Q: What does transition-state theory on optB88-vdW//r²SCAN+rVV10 give for the reaction CoCp(CO)2 → Co(C5H5)(CO)* + CO (CoCp(CO)2 = dicarbonyl(cyclopentadienyl)cobalt) at a full inhibitor layer of acetic acid (bound by AcOH + OH* → C2H3O2* + H2O; 3.4 per nm²) on a-SiO2 (4.1 OH/nm²) (1.45 nm² slab cell, gas phase at 10 Pa) (remark: not checked against measurements; from a constrained structure, not a true saddle; one patch of a glass that a learned potential made; the slab has a lower form; with estimated vibrations)?
A: The base-10 logarithm of the per-site net rate in s⁻¹ at 150 °C, assuming no competing reactions is -19.0, the base-10 logarithm of the per-site net rate in s⁻¹ at 250 °C, assuming no competing reactions is -15.3 and the base-10 logarithm of the per-site net rate in s⁻¹ at 350 °C, assuming no competing reactions is -12.8.

Q: What does transition-state theory on r²SCAN+rVV10 give for the reaction Hf(NMe2)4 → Hf(NMe2)3* + NMe2* (Hf(NMe2)4 = tetrakis(dimethylamido)hafnium) at a full inhibitor layer of isopropanol (bound by iPrOH → C3H7O* + ½ H2; 3.4 per nm²) on bare Cu(111) (1.48 nm² cell, gas at 10 Pa) (remark: not checked against measurements; from a constrained structure, not a true saddle; the inhibitors move aside, over an unknown barrier; the product can fall back, so it assumes a further step that takes 1 s; with estimated vibrations)?
A: The base-10 logarithm of the per-site net rate in s⁻¹ at 150 °C, assuming no competing reactions is -34.6, the base-10 logarithm of the per-site net rate in s⁻¹ at 250 °C, assuming no competing reactions is -31.5 and the base-10 logarithm of the per-site net rate in s⁻¹ at 350 °C, assuming no competing reactions is -29.4.

Task: estimate the transition-state theory on optB88-vdW//r²SCAN+rVV10 result for the reaction [CH3S]* + MoCl5 → Cl* + [CH3S]MoCl4 at a full inhibitor layer of methanethiol (bound by MeSH → CH3S* + ½ H2; 6.2 per nm²) on bare TiN(100) (1.78 nm² cell, gas at 10 Pa) (remark: not checked against measurements; from a constrained structure, not a true saddle; its electronic state is in doubt; other bonds change too; the adsorbed precursor is ionized, so this holds only at about one per cell; with estimated vibrations).
Answer: base-10 logarithm of the per-site net rate in s⁻¹ at 250 °C, assuming no competing reactions 0.5, base-10 logarithm of the per-site net rate in s⁻¹ at 400 °C, assuming no competing reactions -0.1 and base-10 logarithm of the per-site net rate in s⁻¹ at 550 °C, assuming no competing reactions -0.5

Q: What does transition-state theory on r²SCAN+rVV10 give for the reaction Ru(tmm)(CO)3 → C7H5O3Ru* + H* (by C-H scission; Ru(tmm)(CO)3 = tricarbonyl(trimethylenemethane)ruthenium) at a full inhibitor layer of imidazole (bound by imidazole → C3H3N2* + ½ H2; 4.4 per nm²) on bare Ru(0001) (1.57 nm² cell, gas at 10 Pa) (remark: not checked against measurements; assumes that the H is carried off; from a constrained structure, not a true saddle; the inhibitors move aside, over an unknown barrier; the top may be a constrained point on the way into the layer; with estimated vibrations)?
A: The base-10 logarithm of the per-site net rate in s⁻¹ at 150 °C, assuming no competing reactions is -7.8, the base-10 logarithm of the per-site net rate in s⁻¹ at 250 °C, assuming no competing reactions is -6.5 and the base-10 logarithm of the per-site net rate in s⁻¹ at 350 °C, assuming no competing reactions is -5.7.